First-principles data

formula; space group; method; hole conductivity effective mass (directional harmonic mean) [mₑ]
Mg1 S3 Te2 Zn4; R3m; r2SCAN; 0.418